Relaxed structures from a DFT study of interstitial O near the interface of amorphous HfO2 on amorphous Al2O3

They can include metastable forms and reference structures, such as a clean host or a free molecule. Learned potentials proposed many of the starting structures, and made any amorphous part.

A periodic cell (Al52Hf40O159, charge +2), relaxed in HSE06:
251
Lattice="11 0 0 0 11 0 0 0 23.3476" pbc="T T T"
Al 3.298 7.178 0.055
O 0.741 4.522 0.155
Hf 0.037 6.564 0.243
Hf 4.692 2.274 0.427
Hf 1.194 9.518 0.368
O 2.408 0.185 0.55
O 9.661 3.083 0.523
O 3.742 5.471 0.561
O 7.138 7.296 0.574
Hf 8.167 1.834 0.804
Hf 4.527 10 1.013
Hf 8.087 8.954 1.11
O 1.733 7.623 1.192
O 10.073 8.245 1.168
O 4.419 7.832 1.365
O 8.586 10.982 1.482
O 7.45 5.025 1.598
O 0.977 1.952 1.679
O 6.322 9.82 1.846
O 5.054 3.744 1.935
Hf 5.346 5.809 1.86
O 4.416 1.129 2
O 10.177 5.654 2.023
Hf 0.061 3.779 2.142
O 0.883 9.873 2.371
O 7.074 1.768 2.62
Hf 2.336 0.724 2.748
O 3.431 9.938 2.683
O 1.639 4.417 3.041
Hf 2.916 8.001 3.1
Hf 10.69 8.317 3.165
O 8.458 9.037 3.19
Hf 8.437 5.288 3.337
O 3.922 6.284 3.358
Hf 7.386 10.897 3.385
O 9.539 3.509 3.544
O 6.604 6.484 3.517
Hf 5.284 2.639 3.643
O 1.209 7.167 3.737
O 3.479 1.819 4.122
O 9.452 6.973 4.203
O 7.066 3.967 4.327
O 1.245 0.863 4.428
O 8.979 0.564 4.479
O 4.498 4.245 4.575
Hf 2.58 5.148 4.58
Hf 7.51 7.94 4.762
O 6.421 9.757 4.815
Hf 8.406 2.508 5.022
O 3.269 8.465 5.001
O 10.799 9.139 5.002
O 6.456 1.55 5.112
Hf 10.771 0.103 5.478
Hf 5.766 5.557 5.547
O 1.853 3.53 5.56
O 7.804 5.999 5.692
O 5.787 7.558 5.888
O 4.121 0.224 6.138
Hf 2.607 1.648 6.055
O 1.427 6.083 6.109
Hf 10.571 7.207 6.142
Hf 4.663 9.265 6.07
O 10.307 2.072 6.178
O 10.13 5.148 6.182
O 8.621 8.558 6.286
O 3.908 5.648 6.685
O 1.415 0.04 6.823
O 4.266 2.762 6.832
O 8.177 3.203 6.87
Hf 5.657 1.252 7.091
Hf 0.69 4.162 7.066
O 7.751 0.845 7.438
O 6.352 5.032 7.447
O 0.928 8.199 7.399
O 9.917 10.64 7.426
Hf 8.439 5.119 7.47
Hf 7.935 9.861 7.571
Hf 2.613 6.954 7.73
O 5.892 10.159 7.709
O 1.638 2.457 7.874
O 9.579 6.883 7.944
O 3.723 8.713 7.89
Hf 9.433 1.81 8.052
Hf 4.746 4.194 8.294
O 10.074 3.863 8.447
Hf 0.692 9.988 8.364
O 1.558 5.336 8.479
O 5.981 2.512 8.641
O 3.995 0.951 8.873
O 4.092 5.981 9.296
O 0.022 0.831 9.391
O 8.393 9.296 9.375
Hf 4.323 10.014 9.463
O 8.202 5.452 9.642
Hf 2.166 1.697 9.706
O 3.363 3.485 9.728
O 2.165 10.409 9.733
Hf 9.517 7.442 9.887
O 0.03 8.737 9.949
O 8.917 2.184 9.978
O 2.254 7.319 10.031
O 5.773 8.543 10.038
Hf 2.283 5.214 10.349
O 5.73 4.134 10.429
O 5.88 0.099 10.461
Hf 5.322 2.099 10.499
Hf 9.694 4.01 10.522
O 0.92 3.7 10.56
Hf 4.504 7.207 10.893
Al 7 5.133 10.978
O 10.529 6.024 10.968
Hf 7.226 9.68 11.055
Hf 10.183 0.839 11.308
O 3.619 1.516 11.342
O 3.648 9.028 11.267
Hf 1.542 8.928 11.415
O 8.425 7.923 11.489
O 1.223 1.415 11.682
O 8.243 0.294 11.783
O 6.252 6.495 11.852
O 8.265 4.452 11.984
O 3.261 5.961 12.049
O 10.169 2.735 12.1
O 10.94 10.097 12.124
Al 0.881 3.158 12.266
O 6.667 2.286 12.352
Al 10.735 6.258 12.741
Al 2.709 1.218 12.82
O 1.1 7.438 12.83
Al 7.493 7.332 12.924
O 6.813 9.075 12.963
O 0.656 4.78 13.071
O 2.088 10.412 13.199
Al 8.072 1.33 13.302
O 5.888 2.91 13.313
O 2.204 2.907 13.425
O 9.04 6.29 13.508
O 9.783 0.738 13.671
Al 2.72 6.585 13.658
O 4.141 0.68 13.822
O 6.403 4.217 13.794
Al 8.315 4.508 13.845
Al 0.283 10.646 13.879
O 3.51 8.171 14.001
O 8.578 2.8 14.241
Al 3.493 9.975 14.264
O 6.905 0.527 14.426
O 4.363 5.896 14.54
Al 6.807 9.747 14.59
Al 1.469 4.051 14.703
O 6.733 7.218 14.668
O 0.82 1.152 14.894
Al 5.356 1.306 14.898
Al 10.168 2.099 14.891
Al 4.891 7.558 15.029
O 1.915 5.792 15.092
Al 5.276 4.622 15.226
O 5.161 9.517 15.221
O 10.749 9.61 15.214
O 10.755 3.8 15.287
O 4.997 2.923 15.58
O 8.151 9.183 15.58
O 8.292 5.167 15.715
O 2.913 10.641 15.811
Al 8.144 7.28 15.86
O 2.251 3.129 16.044
Al 2.126 1.256 16.077
O 9.914 7.037 16.169
O 9.573 1.201 16.295
Al 9.276 10.396 16.335
Al 10.133 5.13 16.394
Al 10.99 8.419 16.502
O 5.193 0.775 16.69
O 4.385 7.533 16.712
Al 2.102 6.178 16.837
O 5.822 4.938 16.931
Al 4.301 10.19 16.942
Al 5.409 2.432 17.248
O 1.564 7.872 17.162
Al 7.592 4.619 17.32
O 7.148 2.799 17.405
O 0.586 5.451 17.37
O 7.37 7.208 17.494
Al 8.483 1.661 17.568
O 10.288 9.671 17.627
O 7.974 10.98 17.609
O 2.542 1.491 17.768
Al 2.493 3.342 17.803
O 9.432 4.272 17.832
O 3.155 5.165 17.852
Al 5.662 7.715 17.863
O 5.59 9.472 18.043
O 2.994 10.031 18.237
O 4.354 3.158 18.481
Al 4.862 5.037 18.48
Al 2.11 8.623 18.685
Al 7.003 10.187 18.792
O 1.125 3.529 18.957
O 9.115 2.034 19.137
Al 0.117 5.059 19.081
O 7.586 5.117 19.063
O 5.311 6.638 19.194
Al 10.671 10.358 19.224
Al 2.667 0.472 19.293
Al 8.027 6.914 19.279
O 0.839 0.613 19.544
O 9.764 6.765 19.479
Al 8.774 3.818 19.566
O 7.718 8.794 19.563
O 0.649 8.961 19.644
O 1.137 6.243 19.967
O 3.035 7.926 19.982
O 6.699 0.437 20.076
Al 0.971 2.288 20.207
O 2.721 1.985 20.305
O 5.312 4.467 20.273
Al 3.937 3.22 20.428
Al 0.002 7.531 20.448
O 9.428 10.77 20.378
Al 8.258 1.287 20.541
O 10.222 4.214 20.527
O 3.775 10.647 20.566
O 7.8 3.037 20.846
Al 2.687 6.325 20.824
Al 5.711 6.1 21.003
O 7.287 6.933 21.022
O 2.962 4.545 21.154
Al 3.978 8.888 21.167
Al 5.291 0.291 21.261
Al 7.265 8.662 21.274
O 5.054 2.25 21.427
O 5.682 9.364 21.498
Al 6.368 3.497 21.653
O 4.317 6.979 21.743
O 0.46 2.424 21.915
O 0.033 8.063 22.149
Al 9.547 10.629 22.128
O 8.492 1.019 22.304
Al 10.357 3.878 22.357
O 6.365 5.097 22.429
O 1.932 6.368 22.458
O 8.396 9.321 22.456
O 9.434 5.532 22.728
O 3.13 8.983 22.813
Al 2.499 4.58 22.929
O 0.082 10.947 22.877
O 5.184 0.376 23.035
O 2.823 2.815 23.241
Al 1.343 1.577 23.29
O 6.619 2.719 23.298
Al 7.763 5.747 23.322

A periodic cell (Al52Hf40O159, charge +2), relaxed in HSE06:
251
Lattice="11 0 0 0 11 0 0 0 23.3476" pbc="T T T"
Al 3.305 7.174 0.042
O 0.75 4.522 0.16
Hf 0.049 6.56 0.246
Hf 4.699 2.281 0.42
Hf 1.197 9.51 0.358
O 9.669 3.085 0.527
O 2.414 0.18 0.55
O 3.754 5.472 0.556
O 7.125 7.273 0.621
Hf 8.174 1.834 0.801
Hf 4.53 9.999 0.998
Hf 8.085 8.945 1.104
O 1.739 7.617 1.195
O 10.071 8.238 1.172
O 4.421 7.834 1.355
O 8.585 10.976 1.484
O 7.471 5.01 1.608
O 0.983 1.947 1.68
Hf 5.368 5.822 1.841
O 6.322 9.816 1.841
O 5.068 3.754 1.929
O 4.42 1.143 2
O 10.193 5.66 2.036
Hf 0.071 3.776 2.137
O 0.9 9.857 2.374
O 7.086 1.771 2.622
Hf 2.344 0.717 2.741
O 3.45 9.939 2.682
O 1.654 4.412 3.03
Hf 2.929 8.003 3.087
Hf 10.708 8.298 3.158
O 8.459 9.032 3.189
Hf 8.451 5.288 3.342
O 3.943 6.291 3.355
Hf 7.388 10.893 3.371
O 9.55 3.51 3.549
O 6.615 6.484 3.522
Hf 5.281 2.642 3.624
O 1.231 7.151 3.735
O 3.479 1.815 4.118
O 9.465 6.977 4.215
O 7.071 3.971 4.33
O 1.245 0.855 4.423
O 8.982 0.561 4.473
O 4.498 4.244 4.567
Hf 2.582 5.159 4.564
Hf 7.521 7.947 4.763
O 6.423 9.759 4.816
Hf 8.409 2.505 5.01
O 3.275 8.458 5.001
O 10.808 9.129 5
O 6.455 1.552 5.097
Hf 10.769 0.095 5.467
Hf 5.777 5.56 5.514
O 1.853 3.536 5.55
O 7.816 6.003 5.69
O 5.797 7.557 5.89
Hf 2.6 1.646 6.038
O 4.111 0.211 6.139
O 1.426 6.084 6.11
Hf 10.562 7.211 6.149
Hf 4.668 9.255 6.065
O 10.315 2.07 6.17
O 10.13 5.157 6.196
O 8.622 8.566 6.297
O 3.915 5.646 6.676
O 1.412 0.035 6.821
O 4.257 2.751 6.806
O 8.19 3.204 6.864
Hf 5.661 1.245 7.045
Hf 0.695 4.162 7.055
O 7.757 0.84 7.404
O 6.36 5.031 7.423
O 0.93 8.193 7.402
O 9.918 10.641 7.427
Hf 8.439 5.121 7.473
Hf 7.938 9.865 7.59
Hf 2.615 6.949 7.721
O 5.892 10.165 7.723
O 1.633 2.455 7.865
O 3.734 8.703 7.898
Hf 9.429 1.814 8.036
O 9.56 6.896 7.961
Hf 4.751 4.197 8.244
Hf 0.688 9.982 8.354
O 10.079 3.863 8.451
O 1.581 5.318 8.474
O 5.976 2.497 8.588
O 3.992 0.961 8.886
O 4.115 5.973 9.292
O 0.025 0.831 9.394
O 8.406 9.357 9.416
Hf 4.322 10.019 9.456
Hf 2.125 1.69 9.699
O 3.395 3.463 9.705
O 8.201 5.44 9.664
O 2.161 10.409 9.718
Hf 9.504 7.443 9.906
O 0.032 8.721 9.947
O 8.921 2.172 9.969
O 2.261 7.301 10.021
O 5.793 8.575 10.065
Hf 2.314 5.195 10.336
Hf 5.227 2.099 10.419
O 5.757 4.096 10.363
O 5.855 0.133 10.504
Hf 9.688 4.001 10.52
O 0.955 3.674 10.56
Hf 4.514 7.211 10.878
Al 6.989 5.093 10.997
O 10.524 6.014 10.97
Hf 7.218 9.723 11.086
O 3.639 9.026 11.246
Hf 10.183 0.831 11.304
O 3.549 1.514 11.314
Hf 1.54 8.913 11.405
O 8.415 7.951 11.505
O 1.189 1.386 11.701
O 8.198 0.4 11.845
O 6.257 6.483 11.848
O 8.247 4.396 12.004
O 3.283 5.957 12.031
O 10.177 2.732 12.089
O 10.937 10.085 12.126
Al 0.89 3.146 12.272
Al 10.771 6.254 12.735
Al 2.676 1.169 12.8
O 6.095 2.483 12.79
O 1.129 7.431 12.816
Al 7.488 7.338 12.93
O 5.828 3.888 12.962
O 6.805 9.098 12.979
O 0.678 4.769 13.074
O 2.089 10.387 13.243
Al 8.208 1.306 13.399
O 2.221 2.882 13.422
O 9.086 6.286 13.492
Al 2.76 6.58 13.649
O 4.177 0.609 13.689
O 9.863 0.733 13.702
Al 8.42 4.541 13.87
Al 0.324 10.629 13.899
O 6.575 4.41 14.03
O 3.55 8.167 13.991
O 8.652 2.808 14.243
Al 5.468 1.563 14.283
Al 3.55 9.976 14.298
O 6.921 0.543 14.388
O 4.386 5.856 14.494
Al 6.795 9.752 14.625
Al 1.516 4.068 14.708
O 6.763 7.245 14.673
O 0.868 1.161 14.93
Al 10.247 2.103 14.946
Al 4.913 7.529 15.024
O 1.951 5.812 15.085
O 10.781 9.607 15.23
O 10.813 3.806 15.32
Al 5.247 4.592 15.274
O 5.174 9.489 15.275
O 5.097 2.804 15.476
O 8.17 9.2 15.581
O 8.373 5.175 15.739
O 3.037 10.755 15.813
Al 8.168 7.297 15.873
O 2.362 3.176 16.03
Al 2.188 1.31 16.086
O 9.937 7.063 16.184
O 9.584 1.192 16.302
Al 10.194 5.168 16.421
Al 9.299 10.385 16.367
Al 0.026 8.426 16.523
O 4.345 7.358 16.682
Al 2.208 6.224 16.835
O 5.825 4.885 16.934
Al 4.321 10.28 17.039
Al 5.469 2.384 17.228
O 1.603 7.9 17.166
O 5.277 0.713 17.262
Al 7.628 4.638 17.321
O 7.211 2.828 17.356
O 0.663 5.491 17.358
O 7.352 7.162 17.475
Al 8.476 1.635 17.572
O 10.323 9.674 17.644
O 7.995 10.952 17.612
O 2.491 1.534 17.783
Al 2.515 3.372 17.818
Al 5.62 7.624 17.836
O 9.519 4.345 17.892
O 3.177 5.166 17.89
O 5.527 9.342 18.054
O 2.946 10.057 18.238
O 4.385 3.165 18.462
Al 4.884 4.987 18.502
Al 2.101 8.641 18.706
Al 6.894 10.215 18.731
O 1.135 3.546 18.96
O 9.11 2.039 19.13
Al 0.12 5.061 19.053
O 7.596 5.113 19.065
O 5.312 6.591 19.2
Al 10.682 10.368 19.244
Al 2.671 0.497 19.291
Al 8.012 6.939 19.277
O 9.744 6.812 19.491
O 7.673 8.825 19.521
O 0.842 0.627 19.569
Al 8.791 3.823 19.58
O 0.653 8.97 19.676
O 1.122 6.248 19.974
O 3.046 7.922 19.973
O 6.702 0.42 20.091
Al 0.98 2.306 20.21
O 2.73 1.996 20.311
O 5.34 4.446 20.3
Al 3.958 3.214 20.427
O 9.436 10.772 20.393
Al 8.259 1.274 20.538
O 10.236 4.219 20.541
Al 10.995 7.537 20.46
O 3.776 10.649 20.564
Al 2.685 6.32 20.809
O 7.818 3.032 20.858
Al 5.719 6.1 21.01
O 7.278 6.962 21.016
O 2.978 4.546 21.148
Al 7.259 8.7 21.232
Al 3.98 8.891 21.161
Al 5.291 0.295 21.262
O 5.062 2.247 21.441
O 5.673 9.37 21.526
Al 6.382 3.499 21.655
O 4.321 6.98 21.741
O 0.47 2.425 21.922
Al 9.546 10.626 22.138
O 0.049 8.072 22.167
O 8.488 1.014 22.311
Al 10.367 3.878 22.357
O 6.386 5.104 22.437
O 1.938 6.363 22.453
O 8.391 9.311 22.452
O 9.444 5.539 22.738
O 3.124 8.98 22.808
Al 2.509 4.58 22.923
O 0.08 10.948 22.893
O 5.189 0.383 23.04
O 2.828 2.816 23.243
Al 1.349 1.575 23.289
O 6.63 2.727 23.304
Al 7.777 5.742 23.338

A periodic cell (Al52Hf40O159, charge +1, net moment 1 μB), relaxed in HSE06:
251
Lattice="11 0 0 0 11 0 0 0 23.3476" pbc="T T T"
Al 3.306 7.169 0.026
O 0.753 4.519 0.16
Hf 0.047 6.557 0.246
Hf 4.695 2.286 0.434
Hf 1.192 9.506 0.357
O 9.67 3.076 0.521
O 3.756 5.462 0.538
O 2.409 0.176 0.55
O 7.141 7.268 0.62
Hf 8.17 1.835 0.804
Hf 4.526 9.994 0.986
Hf 8.083 8.944 1.095
O 1.749 7.61 1.166
O 10.074 8.236 1.168
O 4.422 7.83 1.338
O 8.594 10.98 1.486
O 7.46 4.988 1.594
O 0.987 1.943 1.688
O 6.324 9.821 1.817
O 5.059 3.751 1.948
Hf 5.344 5.812 1.857
O 4.407 1.146 2.009
O 10.177 5.645 2.024
Hf 0.073 3.773 2.152
O 0.898 9.841 2.374
O 7.066 1.761 2.618
O 3.445 9.937 2.664
Hf 2.346 0.721 2.757
O 1.636 4.408 3.058
Hf 2.9 8.001 3.063
Hf 10.676 8.311 3.171
O 8.45 9.02 3.179
Hf 8.433 5.263 3.322
O 3.91 6.284 3.331
Hf 7.394 10.891 3.37
O 9.542 3.492 3.546
O 6.606 6.46 3.518
Hf 5.279 2.635 3.653
O 1.2 7.16 3.697
O 3.465 1.839 4.128
O 9.428 6.95 4.215
O 7.083 3.969 4.343
O 1.25 0.854 4.445
O 8.973 0.565 4.485
O 4.498 4.239 4.586
Hf 2.582 5.175 4.601
Hf 7.479 7.927 4.75
O 6.404 9.748 4.771
Hf 8.389 2.508 5.046
O 3.222 8.49 4.964
O 10.773 9.139 4.998
O 6.455 1.556 5.129
Hf 10.763 0.099 5.484
O 1.874 3.537 5.583
Hf 5.716 5.558 5.593
O 7.752 6.031 5.775
O 5.762 7.577 5.862
Hf 4.634 9.268 6.02
O 4.148 0.235 6.051
Hf 2.618 1.645 6.08
O 1.317 6.074 6.07
O 10.276 2.076 6.198
O 10.042 5.114 6.201
Hf 10.474 7.185 6.154
O 8.602 8.554 6.276
O 3.814 5.816 6.498
O 1.406 0.032 6.834
O 4.306 2.774 6.907
O 8.115 3.178 6.913
Hf 0.638 4.156 7.042
Hf 5.64 1.214 7.122
O 0.861 8.193 7.38
O 9.899 10.621 7.422
O 7.732 0.815 7.468
O 6.266 5.009 7.489
Hf 8.37 5.1 7.511
Hf 7.918 9.834 7.582
Hf 2.56 6.956 7.653
O 5.872 10.12 7.675
O 1.586 2.454 7.85
O 3.679 8.711 7.838
O 9.517 6.861 7.972
Hf 9.408 1.799 8.078
O 1.49 5.369 8.437
Hf 0.669 9.97 8.364
O 10.039 3.847 8.462
Hf 4.82 4.037 8.497
O 3.825 0.798 8.64
O 5.938 2.324 8.813
O 4.094 5.931 9.276
O 10.994 0.818 9.38
O 8.387 9.27 9.384
Hf 4.286 9.969 9.406
Hf 2.226 1.683 9.614
O 3.211 3.535 9.686
O 8.166 5.416 9.706
O 2.132 10.355 9.767
Hf 9.5 7.432 9.908
O 8.87 2.185 10.004
O 2.266 7.344 9.985
O 5.779 8.498 9.993
O 0.011 8.726 9.962
Hf 2.225 5.254 10.305
O 5.866 0.011 10.4
Hf 9.693 4.004 10.539
O 5.76 4.059 10.454
O 0.84 3.78 10.57
Hf 5.619 1.98 10.815
Hf 4.507 7.182 10.85
O 10.528 6.043 10.989
Al 6.987 5.086 11.095
Hf 7.219 9.634 11.065
Hf 10.212 0.819 11.307
O 3.752 1.559 11.251
O 3.668 9.008 11.253
Hf 1.567 8.932 11.393
O 8.428 7.924 11.523
O 1.315 1.44 11.591
O 8.273 0.256 11.765
O 6.26 6.524 11.86
O 3.254 5.969 12.022
O 10.207 2.696 12.098
O 8.299 4.431 12.057
O 10.998 10.119 12.136
Al 0.917 3.157 12.238
Al 2.774 1.21 12.724
O 6.474 2.015 12.665
Al 10.779 6.271 12.752
O 1.136 7.443 12.824
O 5.848 4.322 13.031
Al 7.497 7.35 12.964
O 6.812 9.096 12.992
O 0.66 4.765 13.086
O 2.135 10.456 13.225
Al 8.114 1.316 13.312
O 2.252 2.893 13.388
O 9.106 6.323 13.539
Al 2.748 6.609 13.64
O 4.25 0.632 13.653
O 9.828 0.747 13.672
Al 8.478 4.559 13.909
Al 0.339 10.677 13.898
O 3.544 8.196 14.003
O 6.609 4.64 14.065
Al 5.625 1.537 14.176
O 8.619 2.818 14.252
Al 3.582 10.018 14.276
O 7.023 0.474 14.53
O 4.362 5.879 14.525
Al 1.509 4.081 14.686
O 6.759 7.278 14.702
Al 6.826 9.714 14.662
O 0.851 1.199 14.913
Al 10.201 2.109 14.912
Al 4.896 7.548 15.039
O 1.937 5.829 15.075
O 10.805 9.631 15.217
O 10.805 3.814 15.32
Al 5.218 4.583 15.269
O 5.179 9.492 15.296
O 5.208 2.781 15.403
O 8.207 9.162 15.615
O 8.403 5.193 15.772
O 3.074 10.811 15.788
Al 8.19 7.288 15.89
Al 2.189 1.342 16.048
O 2.4 3.203 15.999
O 9.961 7.069 16.206
O 9.607 1.205 16.308
Al 10.218 5.177 16.436
Al 9.303 10.403 16.355
Al 0.036 8.447 16.51
O 4.323 7.354 16.697
Al 2.231 6.241 16.822
O 5.819 4.87 16.927
Al 4.333 10.301 17.025
Al 5.498 2.384 17.193
O 1.605 7.91 17.158
Al 7.628 4.655 17.331
O 5.292 0.717 17.359
O 7.234 2.844 17.362
O 0.694 5.487 17.358
O 7.346 7.144 17.482
Al 8.494 1.644 17.567
O 10.336 9.693 17.633
O 8.003 10.964 17.611
O 2.473 1.549 17.754
Al 2.522 3.384 17.8
Al 5.614 7.622 17.836
O 9.551 4.366 17.921
O 3.182 5.171 17.888
O 5.52 9.337 18.042
O 2.942 10.067 18.21
O 4.391 3.164 18.432
Al 4.883 4.98 18.494
Al 2.104 8.651 18.694
Al 6.867 10.247 18.709
O 1.15 3.545 18.959
Al 0.134 5.051 19.046
O 9.119 2.045 19.133
O 7.603 5.118 19.074
O 5.309 6.584 19.195
Al 10.686 10.375 19.236
Al 2.676 0.507 19.259
Al 8.007 6.956 19.278
O 9.732 6.845 19.504
O 7.65 8.848 19.505
O 0.848 0.631 19.561
Al 8.802 3.829 19.586
O 0.66 8.979 19.672
O 1.119 6.252 19.965
O 3.047 7.926 19.959
O 6.704 0.424 20.1
Al 0.99 2.305 20.208
O 2.741 1.995 20.292
O 5.342 4.441 20.286
Al 3.964 3.212 20.41
O 9.444 10.778 20.393
Al 8.261 1.276 20.536
O 10.25 4.219 20.547
Al 10.998 7.546 20.458
O 3.778 10.65 20.542
Al 2.686 6.318 20.794
O 7.825 3.034 20.86
Al 5.721 6.099 20.998
O 7.267 6.982 21.007
O 2.979 4.541 21.133
Al 7.25 8.721 21.217
Al 3.976 8.897 21.15
Al 5.283 0.306 21.258
O 5.063 2.248 21.432
O 5.663 9.378 21.535
Al 6.383 3.494 21.65
O 4.319 6.976 21.727
O 0.48 2.421 21.921
Al 9.545 10.629 22.137
O 0.054 8.075 22.167
O 8.484 1.015 22.311
Al 10.372 3.874 22.361
O 6.395 5.104 22.416
O 1.937 6.354 22.438
O 8.387 9.316 22.442
O 9.443 5.535 22.733
O 3.121 8.98 22.792
Al 2.506 4.576 22.909
O 0.075 10.949 22.896
O 5.17 0.393 23.037
O 2.828 2.813 23.239
Al 1.349 1.57 23.296
O 6.623 2.727 23.303
Al 7.776 5.736 23.335
